Simulation summary

We ran PET-OMat-S (machine-learned potential) on tetragonal ordered LaTa1.5Nb0.5Ru3 [I4mm, #107] (remark: doubtful: the cell and its end members may not have kept one structure) and found that its energy of mixing from LaNb2Ru3 and LaTa2Ru3 in the P4/mmm structure is 0.805 meV/atom.